MACE-MPA-0 (machine-learned potential) gives Rb2K3AgO2Te in Pmm2 (biaxially strained by +3% in the (100) plane, cell otherwise fixed) a total energy per atom referenced to zero strain of 9.173 meV per atom and an average in-plane normal stress (+ tensile, − compressive) of 1.375 GPa. PBEsol gives Al2InGa2As5 in Cm (biaxially strained by +2.4% in the (010) plane, cell otherwise fixed) a total energy per atom referenced to zero strain of 13.24 meV per atom and an average in-plane normal stress (+ tensile, − compressive) of 3.536 GPa. LDA gives RbSrCO3F in P-6m2 (ε_biax = +1% in the (10-10) plane) a total energy per atom referenced to zero strain of 0.960 meV per atom and an average in-plane normal stress (+ tensile, − compressive) of 1.105 GPa. rev-vdW-DF2 predicts that 2H-MoTe2 (uniaxial [11-20] strain of -1%) has a total energy per atom referenced to zero strain of 0.971 meV per atom and a σ_uniaxial (tensile > 0) of -1.184 GPa. r²SCAN+D3(BJ) gives AgHS in Aem2 (ε_biax = +0.75% in the (100) plane) a total energy per atom referenced to zero strain of 0.054 meV per atom and an average in-plane normal stress (+ tensile, − compressive) of 0.070 GPa. PET-OMat-S (machine-learned potential) gives β-HfMo2O8 in C2/c (+1.5% uniaxial strain along [100]) a total energy per atom referenced to zero strain of 0.650 meV per atom and a σ_uniaxial (tensile > 0) of 1.101 GPa. r2SCAN gives La3YS6 in P3m1 (ε_biax = -1% in the (11-20) plane) a total energy per atom referenced to zero strain of 1.040 meV per atom and an average in-plane normal stress (+ tensile, − compressive) of -0.650 GPa. optB88-vdW gives ScAlN2 in R-3m (-1.6% uniaxial strain along [11-20]) a total energy per atom referenced to zero strain of 3.293 meV per atom and a σ_uniaxial (tensile > 0) of -6.549 GPa. r2SCAN predicts that Be2SnGeP4 in I-4 (-1% biaxial strain in the (001) plane) has a total energy per atom referenced to zero strain of 1.914 meV per atom and an average in-plane normal stress (+ tensile, − compressive) of -1.668 GPa. r²SCAN+D4 predicts that Mg2Hg4Se5S in Cm (+1.5% biaxial strain in the (100) plane, other dimensions held) has a total energy per atom referenced to zero strain of 4.337 meV per atom and an average in-plane normal stress (+ tensile, − compressive) of 1.636 GPa. r2SCAN gives InAl5As3Sb3 in P3m1 (ε_biax = -1% in the (11-20) plane) a total energy per atom referenced to zero strain of 2.187 meV per atom and an average in-plane normal stress (+ tensile, − compressive) of -1.307 GPa. LDA predicts that CsK4H5 in C2/m (ε_biax = -1.5% in the (001) plane) has a total energy per atom referenced to zero strain of 1.073 meV per atom and an average in-plane normal stress (+ tensile, − compressive) of -0.542 GPa.